Calculated properties

[transition-state theory on optB88-vdW//r2SCAN+rVV10] bare C54-TiSi2(001), reaction [C5H4N]* + MoO2Cl2 → Cl* + [C5H4N]MoO2Cl* at a full inhibitor layer of pyridine (bound by pyridine → C5H4N* + H*; 3.8 per nm²), 1.57 nm² cell, gas at 10 Pa (remark: not checked against measurements; from a constrained structure, not a true saddle; the adsorbed precursor is ionized, so this holds only at about one per cell; the product can fall back, so it assumes a further step that takes 1 s; the slab has a lower form; with estimated vibrations): log10 of net reaction events per site per second at 250 °C, disregarding competing reactions = -12.2, log10 of net reaction events per site per second at 400 °C, disregarding competing reactions = -12.5, log10 of net reaction events per site per second at 550 °C, disregarding competing reactions = -12.8
[transition-state theory on rev-vdW-DF2//r2SCAN+rVV10] non-crystalline SiO₂ with 4.1 surface OH groups per square nanometer, reaction nPrCOOH → C4H7O2* + H* (by O-H scission, opening one of the surface's Si-O bonds; nPrCOOH = butanoic acid), in-plane cell area 1.45 nm², pressure of the gas 10 Pa (remark: this method missed its lab check on sticking probabilities; one patch of a glass that a learned potential made; the product can fall back, so it assumes a further step that takes 1 s; the slab has a lower form; with estimated vibrations): log10 of net reaction events per site per second at 150 °C, disregarding competing reactions = -8.6, log10 of net reaction events per site per second at 250 °C, disregarding competing reactions = -9.7, log10 of net reaction events per site per second at 350 °C, disregarding competing reactions = -10.5, log10 of net reaction events per site per second at 450 °C, disregarding competing reactions = -11.1
[transition-state theory on HSE06-D3(BJ)//r2SCAN+rVV10] amorphous HfO2 with 6.7 OH per nm², reaction C3H9OSi* + H* → C3H10OSi at a full inhibitor layer of hexamethyldisilazane (bound by SiMe3(NHSiMe3) + H* → SiC3H9* + SiC3H11N; 2.5 per nm²), 1.19 nm² cell (remark: r2SCAN+rVV10 missed its lab check on layers' densities and losses; one patch of a glass that a learned potential made): log10 of net reaction events per site per second at 150 °C, disregarding competing reactions = -8.2, log10 of net reaction events per site per second at 250 °C, disregarding competing reactions = -3.2, log10 of net reaction events per site per second at 350 °C, disregarding competing reactions = 0.2, log10 of net reaction events per site per second at 450 °C, disregarding competing reactions = 2.6
[transition-state theory on rev-vdW-DF2//r2SCAN+rVV10] pristine TiN(100), reaction InMe3 → C3H8In* + H* (by C-H scission, on the surface's metal atoms; InMe3 = trimethylindium), in-plane cell area 1.16 nm², pressure of the gas 10 Pa (remark: this method missed its lab check on sticking probabilities; assumes that the H is carried off; with estimated vibrations): log10 of net reaction events per site per second at 150 °C, disregarding competing reactions = -9.0, log10 of net reaction events per site per second at 250 °C, disregarding competing reactions = -7.6, log10 of net reaction events per site per second at 350 °C, disregarding competing reactions = -6.6, log10 of net reaction events per site per second at 450 °C, disregarding competing reactions = -5.9
[transition-state theory on optB88-vdW//r2SCAN+rVV10] Ru (0001), bare, reaction AlMe3 → C3H8Al* + H* (by C-H scission; AlMe3 = trimethylaluminium) at a full inhibitor layer of butanethiol (bound by BuSH → C4H9S* + ½ H2; 5.7 per nm²), in-plane cell area 1.57 nm², pressure of the gas 10 Pa (remark: not checked against measurements; a higher saddle may lie on the way; from a constrained structure, not a true saddle; other bonds change too; the inhibitors move aside, over an unknown barrier; the top may be a constrained point on the way into the layer; with estimated vibrations): log10 of net reaction events per site per second at 150 °C, disregarding competing reactions = -27.4, log10 of net reaction events per site per second at 250 °C, disregarding competing reactions = -22.4, log10 of net reaction events per site per second at 350 °C, disregarding competing reactions = -19.0
[transition-state theory on r2SCAN+rVV10] non-crystalline Ta₂O₅ with 4.7 surface OH groups per square nanometer, reaction EtOH → OEt* + H* (by O-H scission; EtOH = ethanol), in-plane cell area 1.27 nm², pressure of the gas 10 Pa (remark: this method missed its lab check on sticking probabilities; a lower path may exist; one patch of a glass that a learned potential made; the product can fall back, so it assumes a further step that takes 1 s; the slab has a lower form; with estimated vibrations): log10 of net reaction events per site per second at 150 °C, disregarding competing reactions = -1.4, log10 of net reaction events per site per second at 250 °C, disregarding competing reactions = -3.3, log10 of net reaction events per site per second at 350 °C, disregarding competing reactions = -5.0, log10 of net reaction events per site per second at 450 °C, disregarding competing reactions = -6.2
[transition-state theory on r2SCAN+rVV10] hexagonal La₂O₃(0001) surface with a hydroxyl density of 10.0 OH/nm², reaction HfCl4 → HfCl3* + Cl*, in-plane cell area 1.20 nm², pressure of the gas 10 Pa (remark: this method missed its lab check on sticking probabilities; includes a rearrangement of the surface; other bonds change too; the product can fall back, so it assumes a further step that takes 1 s; the slab has a lower form; the surface has many forms, and lower ones may exist): log10 of net reaction events per site per second at 150 °C, disregarding competing reactions = 3.3, log10 of net reaction events per site per second at 250 °C, disregarding competing reactions = 3.0, log10 of net reaction events per site per second at 350 °C, disregarding competing reactions = 2.7, log10 of net reaction events per site per second at 450 °C, disregarding competing reactions = 2.5
[transition-state theory on optB88-vdW//r2SCAN+rVV10] bare W(110), reaction [C2H5S]* + HfCl4 → Cl* + [C2H5S]HfCl3 at a full inhibitor layer of diethyl disulfide (bound by Et2S2 → 2 C2H5S*; 2.7 per nm²), 1.48 nm² cell, gas at 10 Pa (remark: not checked against measurements; from a constrained structure, not a true saddle; with estimated vibrations): log10 of net reaction events per site per second at 150 °C, disregarding competing reactions = -5.3, log10 of net reaction events per site per second at 250 °C, disregarding competing reactions = -3.5, log10 of net reaction events per site per second at 350 °C, disregarding competing reactions = -2.8
[transition-state theory on r2SCAN+rVV10] Cu (111), bare, reaction Hf(OtBu)4 → C16H35HfO4* + H* (by C-H scission; Hf(OtBu)4 = tetrakis(tert-butoxo)hafnium) at a full inhibitor layer of acetic acid (bound by AcOH → C2H3O2* + ½ H2; 6.7 per nm²), less one molecule per cell,, in-plane cell area 1.48 nm², pressure of the gas 10 Pa (remark: not checked against measurements; assumes that the H is carried off; the inhibitors move aside, over an unknown barrier; with estimated vibrations): log10 of net reaction events per site per second at 150 °C, disregarding competing reactions = -17.1, log10 of net reaction events per site per second at 250 °C, disregarding competing reactions = -14.9, log10 of net reaction events per site per second at 350 °C, disregarding competing reactions = -13.4
[transition-state theory on optB88-vdW//r2SCAN+rVV10] bare TiC(100), reaction BuSH → SBu* + H* (by S-H scission; BuSH = butanethiol), 1.21 nm² cell, gas at 10 Pa (remark: r2SCAN+rVV10 missed its lab check on sticking probabilities; the product can fall back, so it assumes a further step that takes 1 s): log10 of net reaction events per site per second at 150 °C, disregarding competing reactions = 3.7, log10 of net reaction events per site per second at 250 °C, disregarding competing reactions = 0.4, log10 of net reaction events per site per second at 350 °C, disregarding competing reactions = -1.9, log10 of net reaction events per site per second at 450 °C, disregarding competing reactions = -3.5
[transition-state theory on rev-vdW-DF2//r2SCAN+rVV10] amorphous MoO3 with 4.1 OH per nm² (a model of molybdenum's native oxide), reaction O-H* + Ru(tmm)(CO)3 → O-Ru(CO)3(tmm·H)* (Ru(tmm)(CO)3 = tricarbonyl(trimethylenemethane)ruthenium) at a full inhibitor layer of acetic acid (bound by AcOH + OH* → C2H3O2* + H2O; 4.1 per nm²), less one molecule per cell,, 1.46 nm² cell, gas at 10 Pa (remark: not checked against measurements; a structure isn't fully relaxed; from a constrained structure, not a true saddle; one patch of a glass that a learned potential made; the product can fall back, so it assumes a further step that takes 1 s; the reference layer relaxed to a lower form; with estimated vibrations): log10 of net reaction events per site per second at 150 °C, disregarding competing reactions = -9.2, log10 of net reaction events per site per second at 250 °C, disregarding competing reactions = -10.0, log10 of net reaction events per site per second at 350 °C, disregarding competing reactions = -10.6
[transition-state theory on r2SCAN+rVV10] non-crystalline Al₂O₃ with 7.2 surface OH groups per square nanometer, reaction SiH2Cl2 → SiH2Cl* + Cl*, in-plane cell area 1.11 nm², pressure of the gas 10 Pa (remark: this method missed its lab check on sticking probabilities; a product has no bond to the surface, and might desorb; includes a surface proton's move; one patch of a glass that a learned potential made; other bonds change too; the product can fall back, so it assumes a further step that takes 1 s; the slab has a lower form; with estimated vibrations): log10 of net reaction events per site per second at 150 °C, disregarding competing reactions = -2.9, log10 of net reaction events per site per second at 250 °C, disregarding competing reactions = -5.0, log10 of net reaction events per site per second at 350 °C, disregarding competing reactions = -6.4, log10 of net reaction events per site per second at 450 °C, disregarding competing reactions = -7.4
[transition-state theory on optB88-vdW//r2SCAN+rVV10] Mo (110), bare, reaction Hf(NMe2)4 → Hf(NMe2)3* + NMe2* (Hf(NMe2)4 = tetrakis(dimethylamido)hafnium) at a full inhibitor layer of (dimethylamino)trimethylsilane (bound by SiMe3(NMe2) → SiC5H14N* + ½ H2; 2.0 per nm²), in-plane cell area 1.54 nm², pressure of the gas 10 Pa (remark: not checked against measurements; the inhibitors move aside, over an unknown barrier; the product can fall back, so it assumes a further step that takes 1 s; with estimated vibrations): log10 of net reaction events per site per second at 150 °C, disregarding competing reactions = -23.5, log10 of net reaction events per site per second at 250 °C, disregarding competing reactions = -22.7, log10 of net reaction events per site per second at 350 °C, disregarding competing reactions = -22.1
[transition-state theory on rev-vdW-DF2//r2SCAN+rVV10] Co (0001), bare, reaction Ru(dmbd)(CO)3 → C9H9O3Ru* + H* (by C-H scission; Ru(dmbd)(CO)3 = tricarbonyl(2,3-dimethylbutadiene)ruthenium), in-plane cell area 0.84 nm², pressure of the gas 10 Pa (remark: this method missed its lab check on sticking probabilities; assumes that the H is carried off; crowded by its periodic images; with estimated vibrations): log10 of net reaction events per site per second at 150 °C, disregarding competing reactions = 4.2, log10 of net reaction events per site per second at 250 °C, disregarding competing reactions = 4.1, log10 of net reaction events per site per second at 350 °C, disregarding competing reactions = 4.1, log10 of net reaction events per site per second at 450 °C, disregarding competing reactions = 4.1
[transition-state theory on rev-vdW-DF2//r2SCAN+rVV10] a-Si₃N₄ surface bearing 4.3 NH₂ groups and 4.3 NH groups per nm², reaction N-H* + Ru(PhEt)(Et-chd) → N-Ru(PhEt)(Et-chd·H)* (Ru(PhEt)(Et-chd) = (1-ethyl-1,4-cyclohexadiene)(ethylbenzene)ruthenium), in-plane cell area 1.16 nm², pressure of the gas 10 Pa (remark: this method missed its lab check on sticking probabilities; a lower path may exist; crowded by its periodic images; its edge-sharing tetrahedra may be unusually reactive; one patch of a glass that a learned potential made; the path runs on past a lower product; the product can fall back, so it assumes a further step that takes 1 s; the slab has a lower form; with estimated vibrations): log10 of net reaction events per site per second at 150 °C, disregarding competing reactions = -24.2, log10 of net reaction events per site per second at 250 °C, disregarding competing reactions = -22.6, log10 of net reaction events per site per second at 350 °C, disregarding competing reactions = -21.5, log10 of net reaction events per site per second at 450 °C, disregarding competing reactions = -20.6
[transition-state theory on HSE06-D3(BJ)//r2SCAN+rVV10] amorphous InGaZnO4 with 6.9 OH per nm², reaction SiMe3(NMe2) → SiMe3* + NMe2* (SiMe3(NMe2) = (dimethylamino)trimethylsilane), 1.16 nm² cell, gas at 10 Pa (remark: r2SCAN+rVV10 missed its lab check on sticking probabilities; a lower path may exist; one patch of a glass that a learned potential made; the product can fall back, so it assumes a further step that takes 1 s; the slab has a lower form; with estimated vibrations): log10 of net reaction events per site per second at 150 °C, disregarding competing reactions = -3.6, log10 of net reaction events per site per second at 250 °C, disregarding competing reactions = -3.7, log10 of net reaction events per site per second at 350 °C, disregarding competing reactions = -5.2, log10 of net reaction events per site per second at 450 °C, disregarding competing reactions = -6.8
[transition-state theory on r2SCAN+rVV10] m-ZrO₂(1̄11) hydroxylated with 4.5 bridging OH nm⁻², reaction Mo(MeCp)(CO)2(NO) → Mo(MeCp)(CO)(NO)* + CO (Mo(MeCp)(CO)2(NO) = dicarbonyl(methylcyclopentadienyl)(nitrosyl)molybdenum), in-plane cell area 1.33 nm², pressure of the gas 10 Pa (remark: this method missed its lab check on sticking probabilities; a lower path may exist): log10 of net reaction events per site per second at 150 °C, disregarding competing reactions = -1.2, log10 of net reaction events per site per second at 250 °C, disregarding competing reactions = -1.4, log10 of net reaction events per site per second at 350 °C, disregarding competing reactions = -1.5, log10 of net reaction events per site per second at 450 °C, disregarding competing reactions = -1.5